First-principles data

Crystal, Symmetry, Case, Functional, Result
scandium zirconium vanadium nitride ScZr2V3N3, "Pmm2, #25", -, DFT (r2SCAN), largest local moment 1.01 μB; magnetization 0.01 T; absolute DOS spin polarization at E_F 4 %
aluminum chromium tantalum oxide AlCrTa2O8, "Cmm2, #35", (010) slab, DFT (r2SCAN), surface energy per unit area 1.12 J/m^2
barium iridium platinum silicide Ba2IrPtSi2, "P21, #4", -, DFT (r2SCAN), E_f -0.92 eV/atom
SrPbS2, I41/amd, -, r2SCAN+rVV10, E_f -1.58 eV/atom
HfGeBi, "P4/nmm, #129", -, DFT (r2SCAN), mass density 11.61 g/cm³; energy relative to competing phases 140 meV atom⁻¹; cohesive energy 4.50 eV/atom; electronic density of states at the Fermi level N(E_F) 0.36 per eV per atom
Zn2OH(OH), "Cmc21, #36", -, an optimally tuned hybrid with spin-orbit coupling, theoretical E_gap 4.81 eV
barium aluminum germanide BaAl2Ge2, "Pnma, #62", -, DFT (r2SCAN), E_f -0.49 eV/atom
Zn2GaPN4, P21, -, hybrid DFT (HSE06), theoretical E_gap 3.93 eV